First-principles data

a freestanding AlN thin film with (101̄0) orientation and 6 cation layers derived from the wurtzite structure (P63mc) (3×2 cell, bare, 1 Sc_Al per 92 Å² cell, dopants in the outermost cation layer) was studied in PBEsol on r2SCAN+rVV10 geometries (remark: not checked against measurements), where its solution energy (taking up rock-salt ScN and giving off wurtzite AlN) equals 0.178 eV per Sc and its change in the vacuum level difference across the slab relative to the undoped slab (surface closer to the dopants minus surface farther away) equals -0.55 eV.
Within PBEsol on r2SCAN+rVV10 geometries, an unsupported (0001) film of hexagonal (P-3m1) La₂O₃, 6 cation layers thick (p(2×2), bare surfaces, 1 Sc_La per 53 Å² cell in the first subsurface cation layer, hkl on a = 3.9, b = 3.9, c = 6.1 Å) (remark: not checked against measurements) is found to have a solution energy (taking up bixbyite Sc2O3 and giving off hexagonal La2O3) of 0.802 eV per Sc and a change in the vacuum level difference across the slab relative to the undoped slab (surface closer to the dopants minus surface farther away) of 0.13 eV.